Calculated properties

Task: estimate the PET-OMAD-S (machine-learned potential) result for Ge6S3Se2Te (Cm).
Answer: Hill shear modulus 25.21 GPa, Young's modulus (Voigt–Reuss–Hill average) 63.08 GPa, Poisson's ratio (Voigt–Reuss–Hill average) 0.251, polycrystalline longitudinal elastic wave velocity v_l 3.821 km/s, v_t (polycrystal) 2.203 km/s and Debye characteristic temperature from elastic data 260.8 K

Task: estimate the MACE-MPA-0 (machine-learned potential) result for Ti7Pb4 (R-3m).
Answer: Hill shear modulus 22.66 GPa, Young's modulus (Voigt–Reuss–Hill average) 62.50 GPa, c11 120.8 GPa, c12 68.00 GPa, c13 51.24 GPa and c33 203.8 GPa

Q: What does PET-OMat-S (machine-learned potential) give for CrPt (Pmma) (fixed VPt cell)?
A: The Hill shear modulus is 79.24 GPa, the Young's modulus (Voigt–Reuss–Hill average) is 169.1 GPa, the Poisson's ratio (Voigt–Reuss–Hill average) is 0.067, the polycrystalline longitudinal elastic wave velocity v_l is 3.446 km/s, the v_t (polycrystal) is 2.348 km/s and the Debye characteristic temperature from elastic data is 314.1 K.

Task: estimate the MACE-MPA-0 (machine-learned potential) result for Li8SnPbO8 (Amm2).
Answer: Hill shear modulus 40.61 GPa, Young's modulus (Voigt–Reuss–Hill average) 102.9 GPa, Poisson's ratio (Voigt–Reuss–Hill average) 0.267, polycrystalline longitudinal elastic wave velocity v_l 5.534 km/s, v_t (polycrystal) 3.122 km/s and Debye characteristic temperature from elastic data 461.0 K

Q: What does PET-MAD-S 1.6 (machine-learned potential) give for MgGaF5 (P-1)?
A: The Hill shear modulus is 29.97 GPa, the Young's modulus (Voigt–Reuss–Hill average) is 71.90 GPa, the Poisson's ratio (Voigt–Reuss–Hill average) is 0.200, the polycrystalline longitudinal elastic wave velocity v_l is 4.651 km/s, the v_t (polycrystal) is 2.850 km/s and the Debye characteristic temperature from elastic data is 407.4 K.

Task: estimate the MACE-MPA-0 (machine-learned potential) result for Cu2MnSiS3Se (Cm) (fixed Cu2CdSiS3Se cell).
Answer: Hill shear modulus 25.13 GPa, Young's modulus (Voigt–Reuss–Hill average) 65.29 GPa, Poisson's ratio (Voigt–Reuss–Hill average) 0.299, polycrystalline longitudinal elastic wave velocity v_l 4.740 km/s, v_t (polycrystal) 2.539 km/s and Debye characteristic temperature from elastic data 308.4 K

Q: What does PET-MAD-S 1.6 (machine-learned potential) give for VMoN2 (Pmm2)?
A: The Hill shear modulus is 190.4 GPa, the Young's modulus (Voigt–Reuss–Hill average) is 468.1 GPa, the Poisson's ratio (Voigt–Reuss–Hill average) is 0.229, the polycrystalline longitudinal elastic wave velocity v_l is 8.342 km/s, the v_t (polycrystal) is 4.944 km/s and the Debye characteristic temperature from elastic data is 774.6 K.

Q: What does PET-MAD-S 1.6 (machine-learned potential) give for AuZn5 (F-43m)?
A: The Hill shear modulus is 24.93 GPa, the Young's modulus (Voigt–Reuss–Hill average) is 68.71 GPa, the relative energy E_rel (reference: Cmmm structure) is 46.37 meV atom⁻¹, the Poisson's ratio (Voigt–Reuss–Hill average) is 0.378, the polycrystalline longitudinal elastic wave velocity v_l is 3.601 km/s and the v_t (polycrystal) is 1.594 km/s.

Q: What does PET-OMat-S (machine-learned potential) give for Al8P5Bi3 (Amm2)?
A: The Hill shear modulus is 32.27 GPa, the Young's modulus (Voigt–Reuss–Hill average) is 82.15 GPa, the Poisson's ratio (Voigt–Reuss–Hill average) is 0.273, the polycrystalline longitudinal elastic wave velocity v_l is 4.981 km/s, the v_t (polycrystal) is 2.784 km/s and the Debye characteristic temperature from elastic data is 316.1 K.

Q: What does MACE-MPA-0 (machine-learned potential) give for Ag2CaSiSSe3 (Cm)?
A: The Hill shear modulus is 7.81 GPa, the Young's modulus (Voigt–Reuss–Hill average) is 21.73 GPa, the Poisson's ratio (Voigt–Reuss–Hill average) is 0.392, the polycrystalline longitudinal elastic wave velocity v_l is 3.151 km/s, the v_t (polycrystal) is 1.329 km/s and the Debye characteristic temperature from elastic data is 151.1 K.

Task: estimate the MACE-MPA-0 (machine-learned potential) result for CsMg3CdSb3 (Pmm2).
Answer: Hill shear modulus 11.29 GPa, Young's modulus (Voigt–Reuss–Hill average) 29.22 GPa, Poisson's ratio (Voigt–Reuss–Hill average) 0.294, polycrystalline longitudinal elastic wave velocity v_l 3.010 km/s, v_t (polycrystal) 1.625 km/s and Debye characteristic temperature from elastic data 168.1 K

Task: estimate the MACE-MPA-0 (machine-learned potential) result for La2NiAlO6 (R-3).
Answer: Hill shear modulus 37.62 GPa, Young's modulus (Voigt–Reuss–Hill average) 103.9 GPa, c11 221.8 GPa, c12 108.8 GPa, c13 93.09 GPa and c33 285.2 GPa

Q: What does PET-OMat-S (machine-learned potential) give for TiPtRu2 (P21/m)?
A: The Hill shear modulus is 103.9 GPa, the Young's modulus (Voigt–Reuss–Hill average) is 270.1 GPa, the Poisson's ratio (Voigt–Reuss–Hill average) is 0.299, the polycrystalline longitudinal elastic wave velocity v_l is 5.360 km/s, the v_t (polycrystal) is 2.868 km/s and the Debye characteristic temperature from elastic data is 390.0 K.

Q: What does SevenNet-0 (machine-learned potential) give for BaIrGa2 (Cmcm) (remark: doubtful: it relaxed to a cell whose proportions differ from the given one's by over 8%)?
A: The Hill shear modulus is 14.99 GPa, the Young's modulus (Voigt–Reuss–Hill average) is 41.60 GPa, the Poisson's ratio (Voigt–Reuss–Hill average) is 0.388, the polycrystalline longitudinal elastic wave velocity v_l is 3.129 km/s, the v_t (polycrystal) is 1.340 km/s and the Debye characteristic temperature from elastic data is 157.8 K.

Task: estimate the SevenNet-0 (machine-learned potential) result for Ru2Te3 (R-3).
Answer: Hill shear modulus 15.56 GPa, Young's modulus (Voigt–Reuss–Hill average) 42.44 GPa, c11 62.30 GPa, c12 45.71 GPa, c13 40.47 GPa and c33 92.41 GPa

Task: estimate the PET-OMat-S (machine-learned potential) result for ZrNi2Cu3 (P6/mmm).
Answer: Hill shear modulus 62.31 GPa, Young's modulus (Voigt–Reuss–Hill average) 164.0 GPa, c11 239.5 GPa, c12 114.1 GPa, c13 97.11 GPa and c33 243.1 GPa

Q: What does r2SCAN give for Ba3TiO5 (P-43m)?
A: The Hill shear modulus is 22.30 GPa, the Young's modulus (Voigt–Reuss–Hill average) is 60.88 GPa, the c11 is 97.21 GPa, the c12 is 64.02 GPa and the c44 is 27.18 GPa.

Q: What does rigid-ion Morse (force field) give for ilmenite-type magnesium metastannate?
A: The Hill shear modulus is 68.83 GPa, the Young's modulus (Voigt–Reuss–Hill average) is 179.1 GPa, the c11 is 286.3 GPa, the c12 is 115.6 GPa, the c13 is 84.18 GPa and the c33 is 225.6 GPa.

Task: estimate the LDA result for ordered GaAs0.75Sb0.25 (P-43m).
Answer: Hill shear modulus 38.98 GPa, Young's modulus (Voigt–Reuss–Hill average) 98.38 GPa, c11 105.8 GPa, c12 50.38 GPa, c44 48.98 GPa and Poisson's ratio (Voigt–Reuss–Hill average) 0.262

Q: What does MACE-MPA-0 (machine-learned potential) give for Cd2ZnHgTe4 (Pmm2)?
A: The Hill shear modulus is 14.14 GPa, the Young's modulus (Voigt–Reuss–Hill average) is 37.60 GPa, the highest zone-center phonon frequency of the computed cell is 156.7 cm-1, the Poisson's ratio (Voigt–Reuss–Hill average) is 0.329, the polycrystalline longitudinal elastic wave velocity v_l is 3.057 km/s and the v_t (polycrystal) is 1.542 km/s.

Task: estimate the PET-MAD-S 1.6 (machine-learned potential) result for Na2Al2SeS3 (C2).
Answer: Hill shear modulus 13.76 GPa, Young's modulus (Voigt–Reuss–Hill average) 36.64 GPa, Poisson's ratio (Voigt–Reuss–Hill average) 0.332, polycrystalline longitudinal elastic wave velocity v_l 4.731 km/s, v_t (polycrystal) 2.376 km/s and Debye characteristic temperature from elastic data 277.2 K

Task: estimate the SevenNet-0 (machine-learned potential) result for CrCo8 (I4/mmm).
Answer: Hill shear modulus 57.14 GPa, Young's modulus (Voigt–Reuss–Hill average) 148.4 GPa, c11 214.4 GPa, c12 38.35 GPa, c13 106.4 GPa and c33 181.9 GPa

Task: estimate the PET-OMAD-S+D3(BJ) (machine-learned potential) result for Mg2Al2Se3Te2 (P-3m1).
Answer: Hill shear modulus 21.35 GPa, Young's modulus (Voigt–Reuss–Hill average) 54.49 GPa, c11 83.48 GPa, c12 31.51 GPa, c13 19.55 GPa and c33 63.46 GPa

Q: What does MACE-MPA-0 (machine-learned potential) give for FeRu7 (Fm-3m)?
A: The Hill shear modulus is 176.4 GPa, the Young's modulus (Voigt–Reuss–Hill average) is 438.1 GPa, the c11 is 448.7 GPa, the c12 is 199.5 GPa, the c44 is 222.8 GPa and the Poisson's ratio (Voigt–Reuss–Hill average) is 0.242.

Q: What does PBEsol give for ordered Cd0.6Mg0.4Se (Imm2)?
A: The Hill shear modulus is 15.18 GPa, the Young's modulus (Voigt–Reuss–Hill average) is 41.38 GPa, the Poisson's ratio (Voigt–Reuss–Hill average) is 0.363, the polycrystalline longitudinal elastic wave velocity v_l is 3.858 km/s and the v_t (polycrystal) is 1.790 km/s.

Task: estimate the MACE-MPA-0 (machine-learned potential) result for SrZnSi2O6 (R-3).
Answer: Hill shear modulus 59.69 GPa, Young's modulus (Voigt–Reuss–Hill average) 154.4 GPa, c11 302.8 GPa, c12 111.6 GPa, c13 28.80 GPa and c33 215.8 GPa

Q: What does SevenNet-l3i5 (machine-learned potential) give for FeCo2PdNi4 (P-4m2)?
A: The Hill shear modulus is 84.25 GPa, the Young's modulus (Voigt–Reuss–Hill average) is 222.3 GPa, the c11 is 266.8 GPa, the c12 is 170.6 GPa, the c13 is 174.0 GPa and the c33 is 275.3 GPa.

Q: What does PET-OMat-S (machine-learned potential) give for rock salt rubidium hydride (Fm-3m)?
A: The Hill shear modulus is 8.55 GPa, the Young's modulus (Voigt–Reuss–Hill average) is 20.39 GPa, the c11 is 23.76 GPa, the c12 is 4.66 GPa, the c44 is 7.95 GPa and the Poisson's ratio (Voigt–Reuss–Hill average) is 0.192.

Task: estimate the EAM (force field) result for FePtPdCu (F-43m).
Answer: Hill shear modulus 33.40 GPa, Young's modulus (Voigt–Reuss–Hill average) 94.26 GPa, c11 183.9 GPa, c12 173.6 GPa, c44 88.08 GPa and Poisson's ratio (Voigt–Reuss–Hill average) 0.411

Task: estimate the PET-OMat-S (machine-learned potential) result for V3MnAl2C2 (P3m1).
Answer: Hill shear modulus 117.9 GPa, Young's modulus (Voigt–Reuss–Hill average) 283.4 GPa, c11 312.7 GPa, c12 71.03 GPa, c13 90.81 GPa and c33 292.2 GPa

Task: estimate the rev-vdW-DF2 result for NaCaTlSn (F-43m).
Answer: Hill shear modulus 23.14 GPa, Young's modulus (Voigt–Reuss–Hill average) 55.82 GPa, c11 60.56 GPa, c12 17.19 GPa and c44 24.17 GPa

Task: estimate the PBEsol result for NaCaIrH6 (P4/nmm).
Answer: Hill shear modulus 27.17 GPa, Young's modulus (Voigt–Reuss–Hill average) 66.12 GPa, highest zone-center phonon frequency of the computed cell 2053 cm-1, energy difference ΔE with respect to the F-43m ordered configuration 5.247 meV atom⁻¹, Poisson's ratio (Voigt–Reuss–Hill average) 0.217 and polycrystalline longitudinal elastic wave velocity v_l 4.017 km/s